At the PBEsol on r2SCAN geometries level, Hf migration by the vacancy mechanism in NiAl [Pm-3m] (on Al's site, paired with a vacancy of Al) (remark: not checked against measurements) shows a solute–vacancy binding energy (positive = attractive) of 0.43 eV.